DFT results

Calculations on ordered W0.25Mo0.75Te1.5Se0.5 (space group P3m1, #156) with hybrid DFT (HSE06) yield a theoretical lowest direct bandgap of 0.41 eV, a theoretical electronic band gap E_g with SOC included of 0.08 eV and a theoretical minimum direct band gap with spin-orbit coupling of 0.08 eV.